Crystal; Space group; Theory; Result
YIrAs; P6̄2m; DFT (r2SCAN); "bare plasma frequency ωpl 2.54 eV; root-mean-square Fermi velocity 3.60 ×10⁵ m/s; ρ0 × λ 30.9 ×10⁻¹⁶ Ω m²; plasma frequency along the direction where it is lowest 1.48 eV; largest principal value of ωp 3.88 eV; product of bulk resistivity and mean free path (ρ0λ) along the optimal axis 15.0 ×10⁻¹⁶ Ω m²"
Cr₂IrTe₆; C2/m; r2SCAN+rVV10; "bare plasma frequency ωpl 2.70 eV; root-mean-square Fermi velocity 3.71 ×10⁵ m/s; ρ0 × λ 27.0 ×10⁻¹⁶ Ω m²; plasma frequency along the direction where it is lowest 1.61 eV; largest principal value of ωp 3.60 eV; product of bulk resistivity and mean free path (ρ0λ) along the optimal axis 15.2 ×10⁻¹⁶ Ω m²"
K8I3BrCl4; R-3m; r2SCAN+rVV10 shifted to the HSE06 gap; "static refractive index n(0) 1.64; high-frequency dielectric constant 2.69; index of refraction at 589 nm 1.67; Δn (long-wavelength limit) 0.005; birefringence at 589 nm 0.005; Abbe number 35"
Y₂Mg₃Ni₂; Cmmm; DFT (r2SCAN); K0 56 GPa
Li₅BS₄; Pmmn; DFT (r2SCAN); energy spacing of the two uppermost valence bands 0.00 eV
Yb₂Ru₃RhSi₄; P4̄m2; DFT (r2SCAN); "bare plasma frequency ωpl 3.39 eV; root-mean-square Fermi velocity 2.35 ×10⁵ m/s; ρ0 × λ 14.7 ×10⁻¹⁶ Ω m²; plasma frequency along the direction where it is lowest 3.28 eV; largest principal value of ωp 3.59 eV; product of bulk resistivity and mean free path (ρ0λ) along the optimal axis 14.5 ×10⁻¹⁶ Ω m²"
RhCuZn₆; Pmm2; DFT (r2SCAN); cell volume per atom 13.3 Å^3/atom
Sr₃Mg₂Cu₂As₄; P3̄m1; DFT (r2SCAN); energy spacing of the two uppermost valence bands 0.00 eV
Ba₂MgGa₄Ge₃; P4̄m2; DFT (r2SCAN); "electric field gradient Vzz at Ba 2.64 ×10²¹ V/m²; electric field gradient asymmetry η at the barium nucleus 0.59; absolute value of eQV_zz/h at the barium nucleus 15.0 MHz; highest pure quadrupole resonance frequency of barium 7.94 MHz; electric field gradient Vzz at Mg -1.22 ×10²¹ V/m²; electric field gradient asymmetry η at the magnesium nucleus 0.00"
Zr6In5Al; Immm; DFT (r2SCAN); formation enthalpy -0.44 eV atom⁻¹
MgMnZn₄; F4̄3m; DFT (r2SCAN); formation enthalpy -0.12 eV atom⁻¹
TiNbAu₄; P4/mmm; DFT (r2SCAN); "electric field gradient Vzz at Ti 2.16 ×10²¹ V/m²; electric field gradient asymmetry η at the titanium nucleus 0.00; absolute value of eQV_zz/h at the titanium nucleus 12.9 MHz; highest pure quadrupole resonance frequency of titanium 2.77 MHz; electric field gradient Vzz at Nb 4.41 ×10²¹ V/m²; electric field gradient asymmetry η at the niobium nucleus 0.00"